Calculated properties

r2SCAN+rVV10 predicts that one triplet O2 molecule in MgSiO3 (amorphous) (at one cell's bottleneck, in a ring of 1 Mg, 4 Si and 5 O atoms, centred 1.8 Å from the nearest atom of the undisturbed glass, closest contact O to Mg 2.14 Å, at the transition state) (remark: a learned potential made the glass; the search can miss sites where the gas takes an electron or reacts; a lower path may be missing) has a Bader charge of the molecule of -0.22 e, a share of the free molecule's spin that stays on it of 0.90, a bond length in the molecule of 1.247 Å, a largest displacement of an atom of the glass of 0.66 Å and a strain energy of the glass of 1.12 eV.
RPBE//rev-vdW-DF2 gives the reaction Si3H8* → SiH3SiH2SiH2* + H* on Ni-terminated δ-Ni2Si(100) (axes b < a < c) precovered with 2.9 CH2CHCH2 per nm² (in-plane cell area 1.05 nm²) (remark: the layer rearranges into a higher form than its reference, and a lower one may exist) an energy of the transition state relative to the gas-phase reactant of 0.07 eV and an energy of the transition state less that on the clean surface, both relative to the gas of 2.26 eV.
PBEsol (partly with r2SCAN force constants) + T-matrix predicts that Ga on Ge's site in rutile GeO2 (P42/mnm) (charge -1) (remark: not checked against measurements; the defect's scattering is probably a little low; a charged defect's resonance can depend on the cell's size) has a lowest resonant phonon-scattering frequency (sharp or broad, from the scattering phase shifts) of 8.5 THz.
RPBE//r2SCAN+rVV10 predicts that the reaction O-H* + SiCl4 → O-SiCl3* + HCl (first ligand exchange) on hydroxylated bixbyite In2O3(111), with 3.4 bridging OH per nm² (in-plane supercell area of 1.78 nm²) (remark: not checked against measurements; includes a rearrangement of the surface) has an adsorption energy before reaction (negative if bound) of 0.08 eV.
CCSD(T)//ωB97X-D3(BJ) predicts that the polar dissociation of an isolated P(NCO)3 molecule to P(NCO)2⁺ and NCO⁻ by electron impact (remark: not checked against measurements) has a thermochemical threshold energy at 0 K of 7.85 eV.
HSE06 hybrid DFT gives a regular As-As bond with added O near the interface of Al2O3 on As-terminated In0.5Ga0.5As(001) (d = 1.2 Å into In0.5Ga0.5As, interface 1: upper As-term. In0.5Ga0.5As(001)/Al2O3) (remark: one site in one model; one charge is only metastable; the passivant doesn't stay bonded at the defect; the defect moves or rebonds away from this site; a nearby site is lower; a lower state of another sort isn't counted; includes a wider rearrangement of the stack; this method missed its lab check) a transition level above valence band of In0.5Ga0.5As (-1/-2) of -0.95 eV.
r2SCAN+rVV10 gives the reaction Sn-O + H2O → Sn-OH + H-O of one molecule with one Sn-O bond in amorphous ZnSnO3 (at one 2.02 Å bond picked for a low transition state, with the attacked Sn bonded to 5 O, and the leaving O to 1 Zn and 2 Sn at angles of 117° and 141° to the bond, with the molecule beside it, before it reacts) (remark: a learned potential made the glass; other bonds change too) a Bader charge of the attacked Sn of 2.53 e, a Bader charge of the leaving O of -1.31 e, a Bader charge of the molecule's O of -1.31 e and a Bader charge of the transferred H of 0.64 e.
RPBE ΔSCF on r2SCAN+rVV10 geometries gives an I atom (bonded to 3 Pt of the surface; one of 2 alike) of reacted SiH2I2 (split into SiH (on Pt), H (on Pt) and 2 × I (on Pt)) on clean Pt(111) (coverage 0.94 × 10¹⁴ cm⁻²) (remark: its lab check passed, but had no case like this; other products may be lower) a core-level I 3d5/2 binding energy (from the Fermi level, calibrated to one measured line) of 619.63 eV.
transition-state theory on HSE06-D3(BJ)//r2SCAN+rVV10 with a ωB97M-V cluster correction gives the etch step (*N)2(*NH)SiCl + HF(g) → (*N)(*NH)SiClF + *NH (HF breaking the Si-N back bond (to *N)) on Cl/NH-terminated β-Si3N4(0001) (6.0 Cl/nm², 6.0 NH/nm²) (simulation cell of 1.50 nm²) (remark: r2SCAN+rVV10 missed its lab check on barriers; a higher saddle may lie on the way) a log10 of the rate of crossing the barrier in s⁻¹ (from the gas at 1 Torr, per free site, 25 °C) of -26.1, a log10 of the rate of crossing the barrier in s⁻¹ (from the gas at 1 Torr, per free site, 250 °C) of -13.9, a log10 of the rate of crossing the barrier in s⁻¹ (from the gas at 1 Torr, per free site, 600 °C) of -7.4 and a log10 of the rate constant of crossing the barrier in s⁻¹ (from the adsorbed state, 25 °C) of -19.7.
DD-r2SCAN predicts that Sr on Hf's site next to a vacancy of O in monoclinic HfO2 (P21/c) (in its lowest form at each charge) (remark: not checked against measurements) has a transition level above valence band (0/-1) of 4.78 eV, a pressure coefficient of the transition level's height above the valence band (0/-1) of 3 meV/GPa and a pressure coefficient of the transition level's depth below the conduction band (0/-1) of 5 meV/GPa.
optB88-vdW//rev-vdW-DF2 predicts that CH3OH/Ir(211) with 1.6 acac nm⁻² preadsorbed (1.82 nm² cell, acac: acetylacetonate) (remark: the same calculation in rev-vdW-DF2 missed its lab check on clean surfaces; the layer has a lower arrangement that the search missed; the search may have missed a lower arrangement of the layer) has an adsorption energy (negative if bound) of -1.11 eV.
TASK gives a V_N–H pair near the Al2O3/GaN(0001) heterointerface (1.5 Å inside GaN from interface 1, Al2O3/GaN on the (0001) Ga face) (remark: one site in one model; includes a wider rearrangement of the stack; its depth differs with its charge; the same calculation in HSE06 missed its lab check) a transition level above valence band of GaN (0/-2) of 3.07 eV.
ωB97M-V/SMD//B3LYP-D4 with no outer waters predicts that aqueous [La(C2H4NO2)2(H2O)5]⁺ (capped square antiprismatic, singlet, ligand bound by 2 amine N and 2 carboxyl O; ligand, in any protonation state: glycinate) has an intrinsic atomic orbital charge on La of 1.61 e, a mean intrinsic atomic orbital charge per glycinate ligand of -0.62 e, a mean intrinsic atomic orbital charge per water ligand of 0.13 e and an intrinsic atomic orbital charge on the most positive H of 0.424 e.
DD-r2SCAN gives S on As's site next to a vacancy of As in zinc-blende GaAs (F-43m) (net spin 0 μB at charge +2 and 1 μB at charge +1) (remark: one charge is never the lowest (negative U); the pair isn't bound at some charges) a transition level above valence band (+2/+1) of 0.51 eV and a transition level below conduction band (+2/+1) of 0.83 eV.
DFT (PBEsol) gives the band of the C-H stretch of CH2 bonded to C and N (the higher in wavenumber of 2 such; 7 modes per cell) at the reacting site after the step O-H* + Hf(NEt2)4 → O-Hf(NEt2)3* + HNEt2 on α-cristobalite SiO2(101) with 4.9 single silanols per nm² (1.6 nm² cell) (remark: not checked against measurements; the product may have lower forms) an infrared intensity (per cell, field normal to the surface) of 11 km/mol.
HSE06 hybrid DFT gives a complex of a Ge atom occupying an Y lattice site and a N atom occupying an O lattice site in cubic O3Y2 (lowest-energy structure taken separately for each charge) (remark: its two charges lie on unlike sites or axes; not checked against measurements) a transition level above valence band (0/-2) of 4.16 eV, a pressure coefficient of the transition level's height above the valence band (0/-2) of 64 meV/GPa and a pressure coefficient of the transition level's depth below the conduction band (0/-2) of -35 meV/GPa.